When C₁₀H₁₁F₃O₂S [No. 4] is calculated with r2SCAN+rVV10 shifted to the HSE06 gap, the long-wavelength refractive index is 1.68, the high-frequency dielectric constant is 2.81, the index of refraction n for 589 nm light is 1.71, the optical birefringence (λ → ∞) is 0.118, the birefringence (λ = 589 nm) is 0.130 and the constringence is 30.